Computed values

A surface Ta atom (bonded to 5 N, and to F of the adsorbate; 0.6 Å below the adsorbate-free surface's top heavy atom; one of 3 alike) beside intact adsorbed WF6 on clean, distorted cubic TaN(100) surface (coverage 0.65 per nm²) was studied in r2SCAN on r2SCAN+rVV10 geometries (remark: the thin slab distorts; the surface is metastable, as it has a lower form; a lower magnetic state wasn't used; a bond of the surface opens), where its ground-state Bader charge of Ta equals 1.99 e, its net Bader charge of the core-ionized tantalum atom, core-hole charge included equals 1.49 e and its full span of initial-state Ta 4f7/2 XPS shifts within the set of like atoms (highest − lowest) equals 0.17 eV. an Ta atom inserted into amorphous Al₂O₃ (charge +2, mean over cells' lowest sites) was studied in DFT-r2SCAN (remark: a learned potential made the glass), where its Bader charge of Ta equals 1.75 e and its M_tot equals 1 Bohr magnetons. Within r2SCAN on r2SCAN+rVV10 geometries, a Ta atom (in C6H19N3OTa; bonded to O and 3 N, and to 2 O of the surface) of the adsorbed product of the step O-Ta(NMe2)4* + H2O → O-Ta(NMe2)3(OH)* + HNMe2 (earlier: Ta(NMe2)5 binds at O-H and loses NMe2 as HNMe2) on hydroxylated monoclinic HfO2(-111), with 2.3 terminal OH and 2.3 bridging OH per nm² (coverage 0.76 per nm²) (remark: the product may have lower forms) is found to have a ground-state Bader charge of Ta of 2.74 e, a net Bader charge of the core-ionized tantalum atom, core-hole charge included of 2.50 e and a number of electrons gained by the adsorbate on core-hole formation from Bader analysis, which overestimates the charge transfer of 0.38. Ta on Zr's site next to a vacancy of Zr in monoclinic ZrO2 [P21/c] (charge -3, atom: Ta with 7 O at 1.84 to 2.35 Å, part of the defect) was studied in DFT-r2SCAN, where its ground-state Bader charge of Ta equals 2.88 e. Ta migration by the vacancy mechanism in ScAl [Pm-3m] (on Al's site, paired with a vacancy of Al) was studied in DFT-r2SCAN, where its Q_Bader(Ta), lowest-energy state equals -1.28 e, its magnetic moment of the tantalum atom in the minimum-energy configuration equals 0 Bohr magnetons, its relaxation volume Ω_rel of the lowest-energy state equals 2.5 Å3, its d_min(Ta-Sc) in the lowest-energy configuration equals 2.93 Å and its d_min(Ta-Al) in the lowest-energy configuration equals 3.23 Å. A surface Ta atom (bonded to 10 Ta, and to O and C of the adsorbate; 0.1 Å above the adsorbate-free surface's top heavy atom; one of 5 alike) beside the adsorbed product of the step Mo(CO)6 → Mo(CO)5* + CO* on clean Ta(110) (coverage 0.81 per nm²) was studied in r2SCAN on r2SCAN+rVV10 geometries (remark: the product may have lower forms), where its ground-state Bader charge of Ta equals 0.31 e, its net Bader charge of the core-ionized tantalum atom, core-hole charge included equals -0.41 e and its full span of initial-state Ta 4f7/2 XPS shifts within the set of like atoms (highest − lowest) equals 0.41 eV. an Ta atom inserted into amorphous Si₃N₄ (charge +1, mean over cells' lowest sites) was studied in DFT-r2SCAN (remark: a learned potential made the glass; the guest binds to a flaw of the glass in some cells), where its Bader charge of Ta equals 1.98 e and its M_tot equals 0.0 Bohr magnetons. an Ta atom inserted into amorphous Ni₅₅W₄₅ (relaxed from the largest voids, mean over sites) was studied in DFT-r2SCAN (remark: a learned potential made the glass), where its Bader charge of Ta at the saddle point of the lowest-barrier hop equals 0.98 e, its VB(Ta) at the TS of the lowest-Ea hop equals 14.1 Å3, its magnetic moment of Ta at the saddle point of the jump with the lowest migration barrier equals 0 Bohr magnetons and its closest-atom distance from Ta at the transition state of the lowest-barrier diffusion hop equals 2.44 Å. Within DFT-r2SCAN, Al_Hf-Ta_Hf in ZrHfO₄ [Pc] (polar orthorhombic phase, Hf and Zr in alternate (001) planes, charge 0, atom: Ta with 7 O at 1.93 to 2.25 Å, part of the defect) is found to have a ground-state Bader charge of Ta of 2.94 e.